First-principles data

## Ag16 B8 Bi1 Ga7 S32 (No. 82)
HSE06 results
calculated band gap with SOC: 1.80 eV
density ρ: 4.76 g/cc
energy above the convex hull of competing phases: 47 meV per atom

## ordered CuGaTeSe0.0625S0.9375 (No. 1)
r²SCANh results
calculated band gap with SOC: 1.54 eV
density ρ: 5.41 g/cc
energy above the convex hull of competing phases: 38 meV per atom

## BiSc12Al11N24 (Pm)
HSE06 results
calculated band gap with SOC: 2.21 eV
density ρ: 3.83 g/cc
energy above the convex hull of competing phases: 261 meV per atom

## ordered Cu2Hg0.6Zn0.4GeS4 (No. 5)
HSE06 results
calculated band gap with SOC: 1.30 eV

## ordered Ba0.25Sr0.75ZrO3 (No. 107)
HSE06 results
calculated band gap with SOC: 4.80 eV

## O12 Te1 W3 (No. 1)
HSE06 results
calculated band gap with SOC: 3.41 eV

## P16 Pb1 Sr16 Zn7 (No. 1)
HSEsol results
calculated band gap with SOC: 0.94 eV
density ρ: 4.17 g/cc

## Hg7 S16 Sr1 Zn8 (No. 1)
r²SCANh results
calculated band gap with SOC: 1.55 eV
density ρ: 5.71 g/cc
energy above the convex hull of competing phases: 89 meV per atom

## Ca7 Ge16 Mg1 O40 (No. 1)
HSE06 results
calculated band gap with SOC: 4.60 eV
density ρ: 4.85 g/cc
energy above the convex hull of competing phases: 17 meV per atom

## ordered Ga0.875Al0.125Sb (No. 216)
r2SCAN results
calculated band gap with SOC: 0.28 eV

## Ca1 Cl40 Tl24 Zn7 (No. 119)
HSEsol results
calculated band gap with SOC: 3.64 eV
density ρ: 5.69 g/cc
energy above the convex hull of competing phases: 14 meV per atom

## ordered AgGa0.0625Al0.9375Se0.5S1.5 (No. 1)
r²SCANh results
calculated band gap with SOC: 2.88 eV
density ρ: 4.25 g/cc
energy above the convex hull of competing phases: 7 meV per atom

## Al7 Bi1 Ga16 In8 O48 (No. 5)
r²SCANh results
calculated band gap with SOC: 2.61 eV
density ρ: 5.94 g/cc

## Al16 As32 Ga15 Y1 (No. 121)
r²SCANh results
calculated band gap with SOC: 1.84 eV
density ρ: 4.47 g/cc
energy above the convex hull of competing phases: 38 meV per atom

## Ag16Ga8Al8OSe31 (P1)
HSEsol results
calculated band gap with SOC: 1.70 eV
density ρ: 5.42 g/cc
energy above the convex hull of competing phases: 36 meV per atom

## Ca16 Ge16 N31 P1 (No. 5)
r²SCANh results
calculated band gap with SOC: 3.93 eV
density ρ: 4.40 g/cc
energy above the convex hull of competing phases: 55 meV per atom

## Ca7 O24 Sn1 Ti8 (No. 119)
HSE06 results
calculated band gap with SOC: 2.71 eV
density ρ: 4.32 g/cc
energy above the convex hull of competing phases: 48 meV per atom

## Ba8Sr8Ca7MgMo8O48 (F-43m)
HSE06 results
calculated band gap with SOC: 3.40 eV

## Be1 Cd4 Mg11 Te16 (No. 121)
HSEsol results
calculated band gap with SOC: 2.39 eV
density ρ: 4.41 g/cc
energy above the convex hull of competing phases: 12 meV per atom

## Be16PbGe8Si7P32 (I-4)
r²SCANh results
calculated band gap with SOC: 1.57 eV
density ρ: 3.19 g/cc
energy above the convex hull of competing phases: 19 meV per atom

## Bi15Mg32VO72 (P3)
HSE06 results
calculated band gap with SOC: 2.82 eV

## Cs16 Cu16 Po1 Se15 (No. 42)
HSEsol results
calculated band gap with SOC: 2.27 eV
density ρ: 4.75 g/cc
energy above the convex hull of competing phases: 35 meV per atom

## Ag7 Au1 La8 O16 (No. 2)
r²SCANh results
calculated band gap with SOC: 3.86 eV
density ρ: 6.21 g/cc
energy above the convex hull of competing phases: 18 meV per atom

## MgCd24Be5Se30 (C2)
HSEsol results
calculated band gap with SOC: 1.75 eV
density ρ: 5.57 g/cc
energy above the convex hull of competing phases: 19 meV per atom

## Cu15 Ga16 Na1 S16 Te16 (No. 1)
r²SCANh results
calculated band gap with SOC: 1.57 eV
density ρ: 5.28 g/cc
energy above the convex hull of competing phases: 48 meV per atom

## Ga16 Mg7 Pb1 Se16 Te16 (No. 5)
HSEsol results
calculated band gap with SOC: 2.10 eV
density ρ: 4.99 g/cc
energy above the convex hull of competing phases: 42 meV per atom

## ordered BaTa0.125Nb1.875O6 (No. 8)
r²SCANh results
calculated band gap with SOC: 3.54 eV
density ρ: 5.70 g/cc
energy above the convex hull of competing phases: 24 meV per atom

## In7GaAs8 (F-43m)
HSE06+D3 results
calculated band gap with SOC: 0.46 eV
density ρ: 5.74 g/cc
energy above the convex hull of competing phases: 12 meV per atom

## Ca7ZnTi8Te8O48 (P312)
r²SCANh results
calculated band gap with SOC: 4.00 eV
density ρ: 4.64 g/cc
energy above the convex hull of competing phases: 13 meV per atom

## Bi17 O36 Sb1 Sc6 (No. 1)
r²SCANh results
calculated band gap with SOC: 3.21 eV
density ρ: 7.78 g/cc

## Au7 Ga1 O32 Sr20 (No. 121)
r²SCANh results
calculated band gap with SOC: 2.75 eV
density ρ: 6.90 g/cc
energy above the convex hull of competing phases: 21 meV per atom

## Al8 Cu1 H48 Li7 Rb16 (No. 12)
r²SCANh results
calculated band gap with SOC: 2.61 eV
density ρ: 2.50 g/cc
energy above the convex hull of competing phases: 9 meV per atom